PBEsol predicts that TaNbCo4Ga2 (space group P4/mmm) has a mean density of states in a window of roughly ±0.4 eV centred on E_F of 0.542 states/eV per atom, a spin polarization near the Fermi level of -0.64 %, a largest on-site spin moment of 0.973 μ_B, a magnetocrystalline anisotropy energy (positive for an easy axis) of 0.016 meV atom⁻¹, a magnetocrystalline anisotropy energy density (positive for an easy axis) of 0.199 MJ/m³ and a local orbital moment on the most magnetic species of 0.045 μ_B. r2SCAN predicts that Ni2AgCu3 (space group P4/mmm) has a mean density of states in a window of roughly ±0.4 eV centred on E_F of 1.035 states/eV per atom. r2SCAN gives CaMg4Au2 (space group P42/mnm) a mean density of states in a window of roughly ±0.4 eV centred on E_F of 0.382 states/eV per atom. PBEsol gives a 2D sheet of Sn3CuO4 a mean density of states in a window of roughly ±0.4 eV centred on E_F of 0.125 states/eV per atom. r2SCAN predicts that magnesium substituting for hafnium (Mg_Hf) (4-fold site) in Hf3Ge2 (space group P4/mbm) (sublattice concentration 1/18) has a mean density of states in a window of roughly ±0.4 eV centred on E_F of 0.502 states/eV per atom. HSE06 predicts that Pt substituting for Ni in Li2NiO6I (space group R3) (1 in 4) has a mean density of states in a window of roughly ±0.4 eV centred on E_F of 0.122 states/eV per atom, a spin polarization near the Fermi level of 86.41 %, a total spin moment m_s of the cell of 4 μ_B and a largest on-site spin moment of 1.445 μ_B. r2SCAN+SOC predicts that gallium substituting for silicon (Ga_Si) in IrPtSi4 (space group Fddd) (sublattice concentration 1/16) has a mean density of states in a window of roughly ±0.4 eV centred on E_F of 0.237 states/eV per atom. mBEEF gives the neutral oxygen self-interstitial (O_i) in CaV4O8 (space group P1) (26-atom host supercell) a mean density of states in a window of roughly ±0.4 eV centred on E_F of 0.250 states/eV per atom, a spin polarization near the Fermi level of 98.76 %, a total spin moment m_s of the cell of 10 μ_B and a largest on-site spin moment of 1.670 μ_B.